DFT results

| Crystal | Space group | Theory | Computed energy band gap [eV] |
|---|---|---|---|
| Cs<sub>3</sub>KAu<sub>4</sub> | P4/mmm | r2SCAN+rVV10 | 0.55 |
| Cu<sub>7</sub>Pd<sub>24</sub>InS<sub>14</sub> | Cm | r²SCAN | 0.00 |
| W4O11 | P2/c | HSE | 0.65 |
| SrSb<sub>3</sub>S<sub>3</sub>Br<sub>5</sub> | P1 | HSE | 2.51 |
| LaAlN2 | P4/nmm | HSE | 0.84 |
| Ti2TcFe | P4/mmm | r²SCAN | 0.00 |
| Y<sub>2</sub>Al<sub>25</sub>N<sub>27</sub> | I-4m2 | HSE | 2.09 |
| SiS<sub>2</sub> | I-42d | HSE | 3.99 |
| HfPt<sub>5</sub>Ga | P4/mmm | r²SCAN | 0.00 |
| MgMoN2 | P63/mmc | HSE | 1.24 |
| GeAs<sub>2</sub>Te<sub>4</sub> | R-3m | HSE06+D3 | 0.25 |
| MgCdIn<sub>2</sub>I<sub>6</sub> | P2<sub>1</sub>/m | HSE | 2.37 |
| K2H6C3(HCO3)2 | C2/c | HSE | 6.91 |
| TiB<sub>4</sub>O<sub>2</sub>N<sub>4</sub> | P3 | HSE | 1.86 |
| Be<sub>3</sub>Rh<sub>2</sub>I<sub>12</sub> | P622 | HSE | 2.34 |
| PbBiO2(IO3) | Aem2 | HSE | 1.39 |
| Sc3AsSe | P4/nmm | GGA-PBEsol | 0.00 |
| Cs4HfTiAs4 | I222 | HSE | 1.03 |
| Ni<sub>5</sub>Rh<sub>2</sub>O<sub>8</sub> | Immm | r2SCAN+U | 0.58 |
| Sr<sub>2</sub>Th<sub>3</sub>Hf<sub>5</sub>N<sub>10</sub> | C2/m | GGA-PBEsol | 0.00 |
| Ca<sub>6</sub>Cu<sub>22</sub>Cd | Fm-3m | r²SCAN | 0.00 |
| Cd<sub>2</sub>Al<sub>4</sub>S<sub>7</sub> | Cmm2 | r2SCAN+rVV10 | 2.19 |
| CoSc<sub>9</sub>Ga<sub>2</sub>Ta<sub>3</sub>Nb<sub>9</sub>O<sub>48</sub> | P1 | HSE | 3.26 |
| NbBO4 | I41/amd | HSE | 4.24 |